Simulation summary

Compound	Space group	Case	Functional	Result
Zr3NiO	Cmcm	+0.75% biaxial strain in the (010) plane	r²SCAN	calculated electronic band gap 0.00 eV
W7Nb2	P-3m1, trigonal	-	PET-OMat-S (machine-learned potential)	stiffness matrix element C44 120.9 GPa; ν (Hill average) 0.318; isotropic aggregate VP 5.028 km/s; vt (polycrystal) 2.597 km/s; Debye temperature from elastic constants 339.6 K
TiSi	Cmmm, orthorhombic	-	SCAN+rVV10	volume 14.5 Å³ per atom
Zn4CoMn	Immm, orthorhombic	-	HSE12	calculated electronic band gap 0.00 eV